ordered Cd0.75Zn0.25Se (space group Cm, No. 8), (010)-oriented surface, 4.2 Å thick film by PBEsol+D3(BJ) (remark: doubtful: it includes the strain energy of another functional's geometry) => surface formation energy 0.6 J m⁻²
PtNiSi2 (space group Pmn21), (100) surface, 10.6 Å film by PBEsol (remark: doubtful: it includes the strain energy of another functional's geometry) => surface formation energy 1.8 J m⁻²
L11 NiCu (space group R-3m), (10-10) surface, 5.7 Å film by PET-OMat-S (machine-learned potential) => surface formation energy 2.1 J m⁻²
rutile TiO2 (space group P42/mnm), (001) surface, 7.3 Å film by MACE-MPA-0 (machine-learned potential) => surface formation energy 1.4 J m⁻²; vs measured: TiO2 (rutile, P42/mnm): mean surface energy 2.2 J/m² (calorimetry)
CuAuSn (space group I4/mmm, No. 139), (100)-oriented surface, 8.1 Å thick film by LDA (VWN) (remark: doubtful: it includes the strain energy of another functional's geometry) => surface formation energy 1.1 J m⁻²
wurtzite GaP (space group P63mc, No. 186), (10-10)-oriented surface, 6.7 Å thick film by PBE => surface formation energy 0.6 J m⁻²; vs measured: GaP (F-43m): surface energy 2.6 J/m² (single crystal, (100) face, indentation bend fracture)
SnSi2 (space group I41/amd), (110) surface, 7.0 Å film by r2SCAN (remark: doubtful: it includes the strain energy of another functional's geometry) => surface formation energy 0.9 J m⁻²
galena (PbS), (001)-oriented surface, 5.9 Å thick film by LDA (remark: doubtful: it includes the strain energy of another functional's geometry) => surface formation energy 0.2 J m⁻²
hexagonal Gd2O3 (space group P-3m1), (0001) surface, 11.7 Å film by PBE (remark: doubtful: it includes the strain energy of another functional's geometry) => surface formation energy 0.6 J m⁻²
Sc2Ni2In (space group P4/mbm, No. 127), (100)-oriented surface, 10.6 Å thick film by PBEsol => surface formation energy 1.6 J m⁻²
ScIn3C3 (space group P-6m2, No. 187), (11-20)-oriented surface, 7.6 Å thick film by PBEsol => surface formation energy -0.2 J m⁻²
MoGe2 (space group Pnma), (001) surface, 12.8 Å film by PBEsol => surface formation energy 2.4 J m⁻²
B1 InP, (110)-oriented surface, 5.9 Å thick film by PBE => surface formation energy 0.7 J m⁻²; vs measured: InP (F-43m): surface energy 0.86 J/m² (single crystal, (110) face, indentation bend fracture)
reidite (ZrSiO4) (space group I41/a), (001) surface, 5.3 Å film by PBE+rVV10L (remark: doubtful: it includes the strain energy of another functional's geometry) => surface formation energy 1.1 J m⁻²
α-Ti, (0001)-oriented surface, 18.6 Å thick film by EAM (force field) => surface formation energy 1.3 J m⁻²; vs measured: Ti (P63/mmc): mean surface energy 1.7 J/m²
SnGeSeTe (space group R3m, No. 160), (11-20)-oriented surface, 8.5 Å thick film by PBEsol (remark: doubtful: it includes the strain energy of another functional's geometry) => surface formation energy 0.3 J m⁻²
delta′-Ti2N, (001)-oriented surface, 13.2 Å thick film by PBE (remark: doubtful: it includes the strain energy of another functional's geometry) => surface formation energy 1.9 J m⁻²
MnP-type PdSi (space group Pnma), (001) surface, 6.1 Å film by PBEsol => surface formation energy 1.8 J m⁻²
RuRh2CoAl4 (space group P4mm, No. 99), (110)-oriented surface, 6.2 Å thick film by PBEsol => surface formation energy 2.3 J m⁻²
ordered Ga0.25Al0.75Sb (space group R3m, No. 160), (11-20)-oriented surface, 6.5 Å thick film by PBEsol => surface formation energy 0.6 J m⁻²
PtGe2 (space group Pnnm, No. 58), (001)-oriented surface, 7.3 Å thick film by PBEsol => surface formation energy 1.2 J m⁻²
VSiC2 (space group P3m1, No. 156), (11-20)-oriented surface, 6.3 Å thick film by r2SCAN (remark: doubtful: it includes the strain energy of another functional's geometry) => surface formation energy 2.4 J m⁻²
MnZnOS (space group P3m1), (11-20) surface, 3.6 Å film by PBE => surface formation energy 0.3 J m⁻²
Na2MgSn (space group P63/mmc, No. 194), (10-10)-oriented surface, 4.3 Å thick film by PET-OMAD-S (machine-learned potential) => surface formation energy 0.5 J m⁻²